First-principles data

Task: estimate the PBEsol result for orthorhombic ZnCo2Y2 (Immm, No. 71).
Answer: bulk modulus B0 100 GPa